## Fm-3m Pt(111)/P-3m1 Pd3P2S8(0001) interface
r2SCAN+rVV10 results
d_min (film–substrate): 2.15 Å
interface dipole: 0.0125 eV

## P63/mmc NiAs(10-10)/Fm-3m Ag(111) interface
r2SCAN+rVV10 results
W_sep: 1.71 J/m^2
d_min (film–substrate): 2.56 Å
ΔΦ (film relative to the substrate): 0.483 eV

## P63/mmc Hf2S(0001) on R-3m KHoS2(10-14), fit 2
r2SCAN+rVV10 results
d_min (film–substrate): 2.58 Å
interface dipole: 2.03 eV

## Im-3m Cr(110)/P63/mmc WSe2(0001) interface
r2SCAN+rVV10 results
d_min (film–substrate): 2.47 Å
interface dipole: 0.657 eV

## P-3m1 BaMg2Sb2(0001) on Fm-3m HfO2(111)
r2SCAN+rVV10 with HSE06 band edges results
VBO (film − the substrate): 4.30 eV
CBO (film − the substrate): 0.0359 eV

## a-Al0.6Pr0.4O1.5 deposited on GaN
r²SCAN results
remark: a learned potential made the glass
insulator density: 4.57 g/cm3
optical dielectric constant of the insulator: 3.27

## Ag(001) on HfO2(100) (polar orthorhombic hafnia structure)
r2SCAN+rVV10 results
remark: this method failed a lab check: a work of adhesion's change between two substrates
W_sep: 0.710 J/m^2
work of adhesion W_ad (at most 2γ_metal): 0.713 J/m^2
contact angle θ: 117 °

## monolayer GaSe on Nb(110)
r2SCAN+rVV10 with HSE06 band edges results
remark: the sheet didn't stay whole; this method failed a lab check: a barrier's change between two contacts, against spectra
n-SBH: 1.37 eV
p-SBH: 1.62 eV

## GaAs/In0.125Al0.875As0.75P0.25 grown on GaAs(001)
HSE06 + SOC results
CBO (second layer − the first layer): 0.106 eV
VBO (first layer − the second layer): 0.533 eV
calculated E_g(first layer): 1.30 eV
calculated E_g(second layer): 1.94 eV

## P63/mmc CaIn2P2(0001)/R-3c Al2O3(0001) interface
r2SCAN+rVV10 results
W_sep: 0.814 J/m^2
d_min (film–substrate): 2.24 Å
interface dipole: -0.188 eV

## Cmce P(010) on P41212 TeO2(101)
r2SCAN+rVV10 with HSE06 band edges results
VBO (film − the substrate): 2.54 eV
CBO (film − the substrate): -1.20 eV

## W(110) on ZnGa2O4(001) (spinel type)
r2SCAN+rVV10 results
vertical distance across the interface: 1.89 Å

## R-3m PtCoO2(01-12)/F-43m TaRuSb(110) stack
r2SCAN+rVV10 with HSE06 band edges results
remark: this method failed a lab check: a barrier's change between two metals on one substrate
n-SBH: 0.620 eV
p-SBH: 0.627 eV

## R-3m KBiS2(10-14) on R-3m TlBiS2(10-14)
r2SCAN+rVV10 with HSE06 band edges results
VBO (film − the substrate): -1.08 eV
CBO (film − the substrate): 0.217 eV

## I4/mmm WSi2(101) on Ibam SiS2(110), fit 3
r2SCAN+rVV10 results
remark: this method failed a lab check: work of separation
W_sep: 0.201 J/m^2

## Fm-3m ZrC(100)/F-43m ErAuSn(100) interface
r2SCAN+rVV10 results
remark: this method failed a lab check: work of separation
W_sep: 1.31 J/m^2

## Hf3Ge2 on Ge(111)
r²SCAN results
interface energy per unit area: 0.985 J/m^2

## P63/mmc Mg(0001)/P-3m1 SrZn2P2(0001) stack
r2SCAN+rVV10 with HSE06 band edges results
remark: this method failed a lab check: a barrier's change between two metals on one substrate
n-SBH: 0.822 eV
p-SBH: 0.624 eV

## Fm-3m Li2Se(110) on Pm-3m BaSnO3(100), fit 2
r2SCAN+rVV10 results
W_sep: 1.28 J/m^2
d_min (film–substrate): 2.01 Å
interface dipole: 0.588 eV

## P-3m1 MgCl2(0001)/P63/mmc InSe(0001) interface, fit 2
r2SCAN+rVV10 results
W_sep: 0.174 J/m^2
d_min (film–substrate): 3.54 Å
interface dipole: -0.0517 eV

## P63mc MoN(10-10) on Fm-3m ThN(100)
r2SCAN+rVV10 results
W_sep: 2.80 J/m^2
d_min (film–substrate): 2.39 Å
ΔΦ (film relative to the substrate): 2.02 eV

## TcCoAl (102) surface (space group I4mm, #107)
r²SCAN results
specific surface energy: 2.48 J/m^2

## Fm-3m LaP(100)/Fm-3m RbCl(100) interface
r2SCAN+rVV10 results
W_sep: 0.282 J/m^2
d_min (film–substrate): 3.18 Å
interface dipole: 0.791 eV

## C2/m SrBi2O4(100) on R-3c PrAlO3(11-20)
r2SCAN+rVV10 with HSE06 band edges results
remark: 4f levels left out
VBO (film − the substrate): 1.47 eV
CBO (film − the substrate): -0.442 eV